First-principles data

[r2SCAN+rVV10] Mo2S8TaTi (#25): density of states within about 0.4 eV of the Fermi level = 0.445 states/eV per atom
[DFT-PBEsol] BGa2P3 (#156) (remark: without LO-TO splitting): highest zone-center phonon frequency = 718 cm⁻¹
[PET-OMat-S (machine-learned potential)] C3Si2Ti (#156): bulk modulus = 183 GPa
[MACE-MPA-0 (machine-learned potential)] Li2PbSn (P4/mmm): elastic constant C44 = 20.45 GPa, Poisson's ratio (Hill average) = 0.300, longitudinal speed of sound in a polycrystal = 2.767 km/s, transverse speed of sound in a polycrystal = 1.479 km/s, elastic Debye temperature = 176.0 K
[PET-MAD-S 1.6 (machine-learned potential)] NiCo2SiGe (P3m1), +6.75% shear strain between [11-20] and [0001]: energy relative to the unstrained cell = 11.04 meV/atom, shear stress = 4.323 GPa
[CHGNet 0.3.0 (machine-learned potential)] ScAl3C3 (P63/mmc), -0.5% uniaxial strain along [0001] (remark: without LO-TO splitting): highest zone-center phonon frequency = 702 cm⁻¹
[DFT-PBEsol] AgCdHg2Y4 (#166), at the lattice parameters of Y4AgHg2In: density of states within about 0.2 eV of the Fermi level = 0.922 states/eV per atom
[DFT-PBEsol] LaAu (Pm-3m): density of states within about 0.2 eV of the Fermi level = 0.917 states/eV per atom, mean Fermi velocity = 5.770 10⁵ m/s, shear modulus (Hill average) = 17.85 GPa, Young's modulus (Hill average) = 49.65 GPa, elastic constant C11 = 94.85 GPa, elastic constant C12 = 66.06 GPa